{"formula": "EuBiO₅N", "sg": "Cm, no. 8", "xc": "DFT-r2SCAN", "DOS(E_F) [per eV per atom]": 0.52}